First-principles data

BeAg₂SiS₄ (I-4, tetragonal), at 300 K / r2SCAN / κph ∥ a: 1.5 W/(m K) / phonon thermal conductivity along b: 1.5 W/(m K) / κL,c: 1.2 W/(m K)
In₂AsP (P-4m2, tetragonal), at 300 K / r²SCAN+rVV10 / lattice heat conductivity: 38 W/(m K) / phonon thermal conductivity of the isotopically pure crystal: 38 W/(m K) / lattice thermal conductivity at a grain size of 100 nm: 8.0 W/(m K) / lattice thermal diffusivity: 26 mm²/s / volumetric heat capacity at constant volume: 1.44 MJ/(m³ K) / anharmonic phonon linewidth as a percentage of phonon frequency (weighted by heat capacity): 0.82
MgLa₆Ge₂S₁₄ (P3, trigonal), at 300 K / r2SCAN / lattice heat conductivity: 2.1 W/(m K) / phonon thermal conductivity of the isotopically pure crystal: 2.1 W/(m K) / lattice thermal conductivity at a grain size of 100 nm: 1.3 W/(m K) / lattice thermal diffusivity: 1.3 mm²/s / volumetric heat capacity at constant volume: 1.60 MJ/(m³ K) / anharmonic phonon linewidth as a percentage of phonon frequency (weighted by heat capacity): 1.9
In₂Ca₂S₅ (P-3m1, trigonal), at 600 K / r²SCAN+rVV10 / lattice heat conductivity: 3.4 W/(m K) / phonon thermal conductivity of the isotopically pure crystal: 3.5 W/(m K) / lattice thermal conductivity at a grain size of 100 nm: 2.7 W/(m K) / lattice thermal diffusivity: 2.1 mm²/s / volumetric heat capacity at constant volume: 1.62 MJ/(m³ K) / anharmonic phonon linewidth as a percentage of phonon frequency (weighted by heat capacity): 2.8
Ca₅Sb₃F (I4/mcm, tetragonal), at 300 K / r²SCAN+rVV10 / lattice heat conductivity: 1.3 W/(m K) / phonon thermal conductivity of the isotopically pure crystal: 1.3 W/(m K) / lattice thermal conductivity at a grain size of 100 nm: 1.1 W/(m K) / lattice thermal diffusivity: 0.88 mm²/s / volumetric heat capacity at constant volume: 1.44 MJ/(m³ K) / anharmonic phonon linewidth as a percentage of phonon frequency (weighted by heat capacity): 2.5
SnBi₂CaO₈ (Cmmm, orthorhombic), at 600 K / r2SCAN / lattice heat conductivity: 5.5 W/(m K) / phonon thermal conductivity of the isotopically pure crystal: 5.5 W/(m K) / lattice thermal conductivity at a grain size of 100 nm: 4.0 W/(m K) / lattice thermal diffusivity: 1.9 mm²/s / volumetric heat capacity at constant volume: 2.86 MJ/(m³ K) / anharmonic phonon linewidth as a percentage of phonon frequency (weighted by heat capacity): 3.8
K2LiAlH6 (R-3m), at 300 K / r2SCAN / κph ∥ a: 5.1 W/(m K) / phonon thermal conductivity along b: 5.1 W/(m K) / κL,c: 4.5 W/(m K)
La₂TeF₄ (R-3m, rhombohedral), at 300 K / r2SCAN / κph ∥ a: 2.9 W/(m K) / phonon thermal conductivity along b: 2.9 W/(m K) / κL,c: 2.5 W/(m K)
Sr₃Ge₂P₄ (P2₁/c, monoclinic), at 300 K / r²SCAN+rVV10 / κph ∥ a: 4.4 W/(m K) / phonon thermal conductivity along b: 4.0 W/(m K) / κL,c: 5.2 W/(m K)
InWO4 (Cmmm), at 300 K / r²SCAN+U / lattice heat conductivity: 27 W/(m K) / phonon thermal conductivity of the isotopically pure crystal: 28 W/(m K) / lattice thermal conductivity at a grain size of 100 nm: 16 W/(m K) / lattice thermal diffusivity: 11 mm²/s / volumetric heat capacity at constant volume: 2.59 MJ/(m³ K) / anharmonic phonon linewidth as a percentage of phonon frequency (weighted by heat capacity): 1.2
Y3(SeO3)4F (P63), at 300 K / r2SCAN / κph ∥ a: 0.94 W/(m K) / phonon thermal conductivity along b: 0.94 W/(m K) / κL,c: 1.4 W/(m K)
Hf₂AgTeO₈ (Cmmm, orthorhombic), at 600 K / r2SCAN / κph ∥ a: 6.6 W/(m K) / phonon thermal conductivity along b: 6.4 W/(m K) / κL,c: 6.0 W/(m K)